Computed values

Q: What does r2SCAN+rVV10 give for ordered Y$_{3}$AsTe$_{1.5}$Se$_{0.5}$ (C2/m)?
A: The principal EFG component V$_{zz}$ at the As site is 0.49 ×10²¹ V/m², the asymmetry parameter of the electric field gradient at As is 0.49, the magnitude of the As quadrupole coupling constant is 3.65 MHz, the highest zero-field quadrupole resonance frequency of the As nuclei is 1.90 MHz, the principal EFG component V$_{zz}$ at the Se site is -0.61 ×10²¹ V/m² and the asymmetry parameter of the electric field gradient at Se is 0.55.

Q: What does r2SCAN give for Nb$_{2}$VW$_{3}$Mo$_{6}$ (Immm)?
A: The principal EFG component V$_{zz}$ at the Nb site is 1.64 ×10²¹ V/m², the asymmetry parameter of the electric field gradient at Nb is 0.49, the magnitude of the Nb quadrupole coupling constant is 12.7 MHz, the highest zero-field quadrupole resonance frequency of the Nb nuclei is 2.08 MHz, the principal EFG component V$_{zz}$ at the V site is 1.15 ×10²¹ V/m² and the asymmetry parameter of the electric field gradient at V is 0.16.